crystal & system & method & remark & activation energy relative to the separately adsorbed reactants [eV] \\
\hline
reaction Ni(tmeda)Cl2* + BH2* → Ni(tmeda)Cl* + BH2Cl* on Ni(111) & tmeda: tetramethylethylenediamine & r2SCAN+rVV10//rev-vdW-DF2 & the same calculation in rev-vdW-DF2 missed its lab check; the path may rise further; the barrier may be far too high, as the path may not begin at the reactant's lowest pose; only an estimate, as no saddle converged & 0.28 \\
Zn(C2H5)_ads + IrF6_ads → Zn(C2H5)F_ads + IrF5_ads over Ir(111) & - & RPBE//rev-vdW-DF2 & a lower minimum lies just before the saddle & 1.01 \\
the reaction CH3* + O* → CH2* + OH* on Ru(10-11) & - & RPBE//rev-vdW-DF2 & - & 1.44 \\
HCOOH + F → HCOO + HF reaction with all species adsorbed on Mo(321) & - & optB88-vdW//rev-vdW-DF2 & the same calculation in rev-vdW-DF2 missed its lab check & 0.76 \\
SiH4* + Cl* → SiH3* + HCl* on Rh(111) predosed to 6.0 Cl per nm² & lateral cell area: 1.01 nm² & r2SCAN+rVV10//rev-vdW-DF2 & the same calculation in rev-vdW-DF2 missed its lab check on clean surfaces' barriers; a pose with a barely broken bond is lower; an adsorbed state may be short-lived; it may split as it lands; the slab's lower magnetic state isn't used & 0.75 \\
conversion of adsorbed MoF5 and adsorbed SiI3 into adsorbed MoF4 and adsorbed SiFI3 on Si-terminated tetragonal MoSi2(112) & - & RPBE//rev-vdW-DF2 & only an estimate, as no saddle converged & 2.62 \\
CHCHCO + O → CCHCO + OH reaction with all species adsorbed on Co(0001) & - & r2SCAN+rVV10//rev-vdW-DF2 & the same calculation in rev-vdW-DF2 missed its lab check & 1.21 \\
surface reaction MoI4* + Si* → MoI3* + SiI* on the Si-terminated Mo3Si(110) surface & - & r2SCAN+rVV10//rev-vdW-DF2 & the same calculation in rev-vdW-DF2 missed its lab check; only an estimate, as no saddle converged & 0.50 \\
surface reaction MoI4* + SiI3* ⟶ MoI3* + SiI4* on the Si-terminated Mo5Si3(110) slab & - & rev-vdW-DF2 & this method missed its lab check; close to its periodic image, so may depend on the cell's size; the saddle is only one stage's, and another may be higher; DFT didn't follow the whole path & 1.92 \\
reaction of surface-bound MoO2(NH2)Br2 with one hydrogen adatom that leaves MoO2(NH2)Br and HBr adsorbed on the Mo/N-terminated (001) face of beta-phase Mo2N & - & RPBE//rev-vdW-DF2 & a much lower path may exist; only an estimate, as no saddle converged & 1.78 \\
reaction iPr-amd* + O* → CH3CH(CH3)NC(CH3)NC(CH3)CH3* + OH* on Cu(111) & iPr-amd: N,N'-diisopropylacetamidinate & rev-vdW-DF2 & this method missed its lab check & 0.88 \\
surface reaction Nb(CH3)3Cl2* + H* → Nb(CH3)3Cl* + HCl* on the Si-terminated NbSi2(10-12) surface & - & optB88-vdW//rev-vdW-DF2 & the same calculation in rev-vdW-DF2 missed its lab check; a lower path, on which other bonds change too, may exist & 1.82 \\
reaction Ti(N(CH3)2)3(Cp)* + H* → Ti(N(CH3)2)3* + CpH* on Al-terminated γ-TiAl(110) & - & r2SCAN+rVV10//rev-vdW-DF2 & the same calculation in rev-vdW-DF2 missed its lab check; the energy of spin polarization is rev-vdW-DF2's; the program warned about an electronic state; only an estimate, as no saddle converged; the slab's lower magnetic state isn't used & 1.89 \\
surface reaction NH2* + O* → NH* + OH* on the Al-terminated RuAl(100) surface & - & optB88-vdW//rev-vdW-DF2 & the same calculation in rev-vdW-DF2 missed its lab check; a lower minimum lies just before the saddle & 0.69 \\
reaction Ti(Cp)* + H* → Ti* + CpH* on Si-terminated C54-TiSi2(111) & - & RPBE//rev-vdW-DF2 & only an estimate, as no saddle converged & 2.27 \\